First-principles data

We ran r2SCAN+rVV10//PBE0-D3(BJ) on the gas-phase reaction Zr(CH3O)(MeCp)2(CH3) → Zr(CH3O)(MeCp)2 + CH3 (remark: not checked against measurements) and found that its enthalpy change for the reaction at 298 K is 229.9 kJ mol⁻¹.
When an isolated Cl adatom on Cu(100) is calculated with PBEsol (remark: the same calculation in r2SCAN+rVV10 missed its lab check on barriers), the Ea for hopping along the fast-diffusion direction is 0.132 eV.